Within r2SCAN, PdCuAu (I4mm) is found to have a heat of formation of -0.1 eV per atom.
Measurements on RbIO4 (I41/a) find a density of 3.92 g/cm³. scheelite-type RbIO4 was studied in r2SCAN, where its mass density equals 4.01 g cm⁻³ and its cohesive energy equals 2.99 eV per atom.
BiCuSCl2 (Cmcm) (gap: HSE06, wavelength: 1550, thickness: 500) was studied in an independent-particle absorption spectrum with spin-orbit coupling (PBE, with HSE06's shift), where its theoretical blueshift of the optical absorption onset from the electronic band gap, spin–orbit effects included equals 0.12 eV, its variation of the optical absorption onset with polarisation (SOC included) equals 0.11 eV, its absorption coefficient at 1550 nm with SOC equals 0.00 per μm, its upper limit of solar power conversion efficiency (PCE) for a 500 nm film with SOC included equals 29.0 %, its refractive index at 1550 nm including spin-orbit coupling equals 3.07 and its double refraction at a wavelength of 1550 nm with spin-orbit effects included equals 0.336.
Within r2SCAN+rVV10, Hg4AsCl4 (C2/m) is found to have a heat of formation of -0.6 eV per atom.
Al2AsTe (R-3m) was studied in r2SCAN, where its mass density equals 3.81 g cm⁻³, its E_hull (compound itself excluded from the hull) equals 41 meV/atom and its cohesive energy equals 3.59 eV per atom.
Within r2SCAN, LaSnAsP (P4/nmm) (spin polarization neglected) is found to have a heat of formation of -0.9 eV per atom.
Within r2SCAN, Gd4GeO4 (I4/m) is found to have a maximum local magnetic moment of 6.84 μB, a magnetization of 0.00 T and an E(lowest non-FM order) − E(FM) of -6 meV per magnetic atom.
In experiments on PbI2 (hexagonal, P-3m1), the band gap is 2.3 eV (300 K, direct). Within PBE, PbI2 (C2/m) is found to have a theoretical band gap Eg of 1.1 eV.